initially unpassivated tungsten (110) surface with iodine adsorbed to an areal density of 7.1 atoms/nm², 0.85 nm² cell by r²SCAN+rVV10 (remark: this method missed its lab check on level shifts) -> work function 3.92 eV, change in work function from the unmodified surface -1.01 eV